DFT results

formula  symmetry  system  theory  remark  result
WRuIr2  Pmm2  +2% uniaxial strain along [001], other dimensions held  PBE  -  density of states within about 0.2 eV of the Fermi level 0.607 states/eV per atom; mean Fermi velocity 4.847 10⁵ m/s; energy relative to the unstrained cell 10.21 meV/atom; uniaxial stress, positive in tension 11.02 GPa
Au2In  P63/mmc, hexagonal  -  r2SCAN  -  density of states within about 0.2 eV of the Fermi level 0.252 states/eV per atom
CdSe  P63/mmc  -  PBE  doubtful  density of states within about 0.2 eV of the Fermi level 0.020 states/eV per atom
tin ditelluride  -  2D form  PBEsol  -  density of states within about 0.2 eV of the Fermi level 0.504 states/eV per atom